Simulation summary

When the rhenium–iridium neutral-atom pair in isolation (CM-frame energies, classical scattering off the repulsive wall of the lowest electronic state found) is calculated with scalar-relativistic MP2 (remark: not checked against measurements; less sure, as one determinant describes the pair poorly; far from CCSD(T), as second order isn't enough), the momentum-transport cross section for collisions at 100 eV is 5.18 Å².
When an isolated pair of neutral La and Re atoms (lowest electronic state found, classical scattering by the repulsive part of the potential, by centre-of-mass energy) is calculated with scalar-relativistic MP2 (remark: not checked against measurements; far from CCSD(T), as second order isn't enough), the momentum-transport cross section for collisions at 100 eV is 5.39 Å².